DFT results

r²SCAN run on Si [Fd-3m, cubic], Mg_Si at the perfect screw dislocation, Burgers vector 1/2⟨110⟩, line along ⟨110⟩, core structure: glide set, reconstructed with a double period, one defect per 15.4 Å of line (remark: not checked against measurements) finished: charge transition level ε(0/-1) at the dislocation core, relative to the bulk VBM = 0.49 eV, (+1/0) transition level above the bulk valence band maximum for the defect in bulk material = 0.08 eV, (0/-1) transition level above the bulk valence band maximum for the defect in bulk material = 0.28 eV, (-1/-2) transition level above the bulk valence band maximum for the defect in bulk material = 0.60 eV